First-principles data

Formula  System  Method  Remark  Result
clean Ge(001)-(2×1) surface  reaction SiH2Cl2(g) → SiHCl2* + H* (dissociative adsorption) at neighbouring atoms of two dimers in one row (bare Ge and bare Ge), 2.56 nm² cell  rev-vdW-DF2//r²SCAN+rVV10  not checked against measurements  adsorption energy before reaction (negative if bound) -0.43 eV; reaction energy (from the separated reactants to the product) -1.14 eV
otherwise H-covered Si(001)-2×1 with rebonded SB steps  reaction Si2H6(g) → Si2H5* + H* (dissociative adsorption) at two neighbouring rebonded atoms at a step's foot (bare Ge and bare Ge), 4.73 nm² cell  r²SCAN+rVV10  not checked against measurements  adsorption energy before reaction (negative if bound) -0.44 eV; reaction energy (from the separated reactants to the product) -2.09 eV
Si(111) covered by 1 ML F (one per top Si atom)  etch step (*Si)3Si• + CF3I(g) → (*Si)3SiI + CF3(g) (the dangling bond taking I from CF3I), 1.15 nm² cell  RPBE//r²SCAN+rVV10  not checked against measurements  adsorption energy before reaction (negative if bound) 0.13 eV; reaction energy (from the separated reactants to the separated products) -0.32 eV; reaction energy (from the separated reactants to the adsorbed products, before desorption) -0.18 eV; desorption energy of the gaseous product -0.14 eV
stepped (0001) surface of 4H-SiC (bilayer step height), all other surface sites capped by H  reaction SiH2Cl2(g) → SiH2Cl* + Cl* (dissociative adsorption) at two neighbouring atoms of a step's edge (bare C and bare C), 2.62 nm² cell  HSE06-D3(BJ)//r²SCAN+rVV10  not checked against measurements  adsorption energy before reaction (negative if bound) -0.49 eV; reaction energy (from the separated reactants to the product) -2.09 eV
amorphous SiO2 with 4.1 OH per nm²  etch step (*O)2SiF2 + CHF3(g) → (*O)SiF3 + *OCHF2 (CHF3 breaking the Si-O back bond; once the site has reacted with 1 HF), at the Si that starts bonded to F at 1.57, F at 1.58, O at 1.60 and O at 1.61 Å, whose 1.61 Å bond breaks, 1.45 nm² cell  rev-vdW-DF2//r²SCAN+rVV10  not checked against measurements; one patch of a glass that a learned potential made; one site of one small amorphous model; the surface is metastable, as it has a lower form  adsorption energy before reaction (negative if bound) -0.35 eV; reaction energy (from the separated reactants to the product) -0.34 eV; reaction energy (from the separated reactants to the product, at the best site found) -0.53 eV
bare r-SnO2(110) (r = rutile)  ligand transfer O* + SOCl2 → O-SOCl* + Cl*, which hands Cl to a top Sn atom (originally bonded to 5 O), 1.29 nm² cell  ωB97M-V//r²SCAN+rVV10  not checked against measurements; sensitive to the slab's thickness  adsorption energy before reaction (negative if bound) -1.02 eV; reaction energy (from the separated reactants to the product) -3.25 eV
(010)-oriented YF3 surface  ligand transfer F* + Hhfac → hfac* + HF, which hands hfac to a top Y atom (originally bonded to 8 F), 1.66 nm² cell  RPBE//r²SCAN+rVV10  not checked against measurements  adsorption energy before reaction (negative if bound) 0.50 eV; reaction energy (from the separated reactants to the adsorbed products, before desorption) 0.80 eV; reaction energy (from the separated reactants to the separated products, in the surface's lowest form found) 0.86 eV
hydroxylated anatase TiO2(001), with 4.7 terminal OH per nm²  reaction OH* + CF3COOH → O2CCF3* + H2O (surface group's replacement), 1.28 nm² cell  RPBE//r²SCAN+rVV10  not checked against measurements  adsorption energy before reaction (negative if bound) -0.21 eV; reaction energy (from the separated reactants to the separated products) 0.54 eV; reaction energy (from the separated reactants to the separated products, at the best site found) 0.29 eV; reaction energy (from the separated reactants to the adsorbed products, before desorption) 0.47 eV; desorption energy of the gaseous product 0.06 eV
hydroxylated m-HfO2(-111), OH_t = 2.3 nm⁻² and OH_br = 2.3 nm⁻² (t = terminal, br = bridging)  reaction OH* + aniline → NHPh* + H2O (surface group's replacement), 1.31 nm² cell  rev-vdW-DF2//r²SCAN+rVV10  not checked against measurements  adsorption energy before reaction (negative if bound) -1.38 eV; reaction energy (from the separated reactants to the separated products) 0.25 eV; reaction energy (from the separated reactants to the separated products, at the best site found) 0.24 eV; reaction energy (from the separated reactants to the adsorbed products, before desorption) -0.78 eV; desorption energy of the gaseous product 1.03 eV
GaN(0001), with OH on three in four of the top Ga atoms and H2O on the rest  reaction O-H* + MoO2Cl2 → O-MoO2Cl* + HCl (first ligand exchange), 1.05 nm² cell  rev-vdW-DF2//r²SCAN+rVV10  not checked against measurements; other bonds change too; the polar slab has an unscreened field  adsorption energy before reaction (negative if bound) -0.93 eV; reaction energy (from the separated reactants to the separated products) -0.04 eV; reaction energy (from the separated reactants to the adsorbed products, before desorption) -0.40 eV; desorption energy of the gaseous product 0.36 eV
a-Al2O3 with an areal fluorine density of 7.2×10¹⁴ cm⁻²  ligand transfer F* + SiHCl(CH3)2 → Cl* + SiHF(CH3)2, which hands Cl to a top Al atom (originally bonded to 2 O and 2 F), 1.11 nm² cell  HSE06-D3(BJ)//r²SCAN+rVV10  not checked against measurements; one patch of a glass that a learned potential made; the surface is metastable, as it has a lower form  adsorption energy before reaction (negative if bound) -0.96 eV; reaction energy (from the separated reactants to the separated products) -0.17 eV; reaction energy (from the separated reactants to the adsorbed products, before desorption) -0.62 eV; desorption energy of the gaseous product 0.44 eV
AlN(10-10) with Al-NH2 and N-H surface groups, one on each top Al and N atom  reaction N-AlEt2* + H → N-AlEt* + C2H6 (ligand's removal by a hydrogen atom; following N-H* + AlEt3 → N-AlEt2* + C2H6; the grafted Al is bonded to one N and one NH2 of the surface), 0.93 nm² cell  HSE06-D3(BJ)//r²SCAN+rVV10  not checked against measurements  adsorption energy before reaction (negative if bound) -0.04 eV; reaction energy (from the separated reactants to the separated products) -1.29 eV; reaction energy (from the separated reactants to the adsorbed products, before desorption) -1.56 eV; desorption energy of the gaseous product 0.27 eV